We ran r2SCAN meta-GGA on Mg₃IrO₅ in P-42₁m and found that its formation energy per atom is -2.20 eV per atom. We ran r2SCAN meta-GGA on Al₃Sn₂F₁₇ in P-1 and found that its formation energy per atom is -3.26 eV per atom. We ran r2SCAN+U on LiCoBr₂F in Ibam and found that its formation energy per atom is -1.63 eV per atom. When Ru₂Ag₃As₅ in Pm is calculated with r2SCAN+rVV10, the formation energy per atom is -0.22 eV per atom.